At the Stillinger-Weber (force field) level, trigonal Cd3SSeTe (#156) (+1.5% (0001) biaxial strain) shows a ΔE vs. the undeformed cell of 3.896 meV/atom and a mean in-plane normal stress in the tension-positive convention of 1.446 GPa.